Simulation summary

Crystal	Case	Method	Remark	Mean internuclear distance r of the bonds taking part in the stretch [Å]	Bond-parallel Cartesian force constant k$_∥$ between the two bonded atoms [eV/Å²]
amorphous SiO$_2$ surface carrying 4.1 × 10¹⁴ OH/cm²	band of the Si-O stretch of OH bonded to Hf and Si (one mode per cell) at the reacting site before the step (O)2HfCl2* + H2O → (O)2HfCl(OH)* + HCl (earlier: HfCl4 binds at O-H and loses Cl as HCl, then the grafted group loses Cl as HCl to another O-H), 1.5 nm² cell	r²SCAN+rVV10	one small patch, and a learned potential made the glass	1.682	17.6